{"formula": "TlCrS2", "sg": "R-3m", "xc": "r2SCAN+rVV10", "theoretical density [g/cm^3]": 6.53, "energy relative to competing phases [meV atom⁻¹]": 9, "crystal binding energy relative to isolated atoms [eV per atom]": 3.91, "electronic density of states at the Fermi level N(E_F) [per eV per atom]": 0.03}
{"formula": "alpha-FeSO₄", "sg": "Cmcm, No. 63", "xc": "DFT (r2SCAN)", "calculated energy band gap [eV]": 1.0}
{"formula": "K₂Mo₂RuAs₃", "sg": "Amm2, No. 38", "xc": "DFT (PBE)", "volume per atom [Å³ per atom]": 25}
{"formula": "AlSi₂P₅", "sg": "Cm, No. 8", "xc": "DFT (r2SCAN)", "volume per atom [Å³ per atom]": 17}
{"formula": "Sc₃Pt₄Si₄", "sg": "Immm, No. 71", "xc": "DFT (r2SCAN)", "theoretical density [g/cm^3]": 9.20, "energy relative to competing phases [meV atom⁻¹]": 85, "crystal binding energy relative to isolated atoms [eV per atom]": 5.95, "electronic density of states at the Fermi level N(E_F) [per eV per atom]": 0.38}
{"formula": "WSeBr", "sg": "F4̄3m, No. 216", "xc": "DFT (r2SCAN)", "calculated energy band gap [eV]": 1.2}
{"formula": "CsZnSb", "sg": "P63/mmc", "xc": "r2SCAN+rVV10", "E_form [eV per atom]": -0.5}
{"formula": "KIO₃", "sg": "R3, No. 146", "xc": "DD-r2SCANH with spin-orbit coupling", "smallest vertical gap relative to the band gap E_g, both from DD-r2SCANH [eV]": 0.00}
{"formula": "Ba₃MnS₅", "sg": "P6₃/m, No. 176", "xc": "r2SCAN+rVV10", "largest local moment [μB]": 4.35, "saturation magnetization [T]": 0.00, "min(E_non-FM) − E_FM [meV per magnetic atom]": -75}
{"formula": "FeIr", "sg": "I41/amd", "xc": "DFT (r2SCAN)", "calculated energy band gap [eV]": 0.0}
{"formula": "Ti₆Mn₇H₃", "sg": "R32, No. 155", "case": "u: 5.6, double counting: fixed, kelvin: 600", "xc": "PBEsol+DMFT at 600 K with U = 5.6 eV and a fixed double counting, paramagnetic", "E_g (DMFT, paramagnetic) [eV]": 0.0, "m*/m_band (DMFT)": 2.1, "DMFT electronic specific heat coefficient per formula unit [mJ/(mol K²)]": 113.2, "largest long-lived local moment of the paramagnet along a single axis from dynamical mean-field theory [μB]": 1.2, "maximum instantaneous local moment along a single axis (DMFT) [μB]": 2.46}
{"formula": "Si₃As₄", "sg": "I4̄2m, No. 121", "xc": "the learned potential PET-MAD, at its own relaxed structure and not DFT's", "volume after relaxation with a machine learning potential [Å³ per atom]": 22.10, "E_f (MLIP energies, MLIP-relaxed geometries) [eV per atom]": -0.032, "energy relative to competing phases from a machine-learning potential at its own optimized geometries [meV atom⁻¹]": 77}